{"compound": "Au2InAl", "space_group": "#11", "method": "r²SCAN", "DOS at EF with SOC [per eV per atom]": 0.26}